DFT results

- Bi$_{2}$IBr [C2/m, monoclinic]: r2SCAN+D3(BJ) (remark: doubtful: the cell and its end members may not have kept one structure) energy of mixing from BiI and BiBr in the C2/m structure 3.448 meV/atom
- Sc5InN6 [Cmmm]: PBE bulk modulus 192 GPa
- Sc$_{3}$GaO$_{6}$ [R$\bar{3}$, rhombohedral], neutral Sc vacancy (V$_{Sc}$) (site 1 of 2), 40-atom host supercell: PBE net spin moment of the cell 3 μB, largest spin moment on one atom 0.250 μB
- ScKBr$_{4}$ [Cmmm, orthorhombic], (010) face, 21.2-Å-thick slab: PBEsol ionization energy 6.44 eV
- MgZn3Sn2Si2O12 [R3]: MACE-MPA-0+D3(BJ) (machine-learned potential) elastic constant C44 21.57 GPa, highest zone-centre vibration of the computed cell 723.2 cm⁻¹, energy of mixing from Zn2SnSiO6 and Mg2SnSiO6 in the R3 structure -2.087 meV/atom, Poisson's ratio (Hill average) 0.361, longitudinal speed of sound in a polycrystal 6.141 km/s, transverse speed of sound in a polycrystal 2.865 km/s
- PbSnS2 [Amm2]: HSE06@PBE (remark: doubtful) calculated smallest direct gap 1.781 eV
- WMoTe4 [Pmn21]: optB86b-vdW (remark: doubtful: it includes the strain energy of another functional's geometry) formation energy -0.15 eV per atom
- ZnSnMg$_{6}$O$_{8}$ [C2/m, monoclinic], substitutional Al on the Mg site (Al$_{Mg}$) (site 1 of 3), Al doping level: 16.7%: PBE lattice constant a 10.90 Å, lattice constant b 6.139 Å, lattice constant c 5.430 Å, mean distance from the doped site to its 6 nearest neighbours 1.943 Å, change in volume per atom 1.407 %
- NaCl-type RbBr, (110) face, 14.5-Å-thick slab: PBE calculated band gap 3.83 eV; vs measured: bulk RbBr (rocksalt, Fm-3m): band gap 7.4 eV
- WNbSi$_{4}$ [C2/m, monoclinic], substitutional Ga on the Si site (Ga$_{Si}$) (next to 2 Nb, 5 Si and 3 W), Ga doping level: 12.5%: PBE lattice constant a 8.775 Å, lattice constant b 3.261 Å, lattice constant c 6.539 Å, mean distance from the doped site to its 10 nearest neighbours 2.696 Å, change in volume per atom 1.787 %
- PbMg$_{2}$, (110) slab, ~10 Å thick, outermost Pb replaced by Sn: HSE03 electron affinity 3.45 eV
- PbSiC$_{2}$ [P3m1, trigonal], substitutional Ge on the Si site (Ge$_{Si}$) (site 3 of 3), 1 out of 12: PET-MAD-S 1.6 (machine-learned potential) substitution energy 0.84 eV
- TaCu$_{3}$Se$_{3}$S [R3m, rhombohedral]: PBEsol volume 21.5 Å³ per atom
- AgCuAl6 [Pmmm], Pd substituting for Cu, 1 in 4: PET-OMat-S (machine-learned potential) substitution energy -1.29 eV
- SiGe$_{3}$N$_{4}$O$_{2}$ [P1, triclinic]: LDA transverse speed of sound in a polycrystal 4.021 km/s, elastic Debye temperature 561.2 K
- Ge$_{5}$Si [I$\bar{4}$m2, tetragonal], substitutional B on the Si site (B$_{Si}$), 1 out of 5: PBE (remark: doubtful) substitution energy 0.99 eV
- CuPtAsS$_{2}$ [Cmc2$_{1}$, orthorhombic]: r²SCAN density of states within about 0.4 eV of the Fermi level 0.182 states/eV per atom
- NiCo$_{2}$Si$_{6}$ [Immm, orthorhombic], (001) face, 22.5-Å-thick slab: LDA density of states within about 0.2 eV of the Fermi level 0.309 states/eV per atom
- MgNaBO$_{3}$ [C2/c, monoclinic], substitutional Ge on the B site (Ge$_{B}$), Ge doping level: 16.7%: LAK net spin moment of the cell 1 μB, largest spin moment on one atom 0.344 μB
- ZnLaSbO [P4/nmm, tetragonal], (100) face, 8.5-Å-thick slab: PBE calculated band gap 0.51 eV
- VTaS$_{4}$ [P$\bar{6}$m2, hexagonal], substitutional Sb on the Ta site (Sb$_{Ta}$), 1 out of 4: rev-vdW-DF2 density of states within about 0.4 eV of the Fermi level 0.502 states/eV per atom, spin polarisation near the Fermi level -17.74 %, net spin moment of the cell 3.243 μB, largest spin moment on one atom 0.774 μB
- RhMnP$_{4}$ [P2/m, monoclinic], neutral O at an interstitial site (O$_{i}$), 24-atom host supercell: r²SCAN (remark: doubtful) density of states within about 0.4 eV of the Fermi level 0.311 states/eV per atom
- AlGaInP$_{3}$ [Imm2, orthorhombic], (010) face, 8.0-Å-thick slab: PBEsol (remark: doubtful: it includes the strain energy of another functional's geometry) surface energy 0.82 J/m²
- AlGa$_{3}$As$_{4}$ [Cm, monoclinic], (010) face, 4.1-Å-thick slab: HSE06@PBE electron affinity 3.44 eV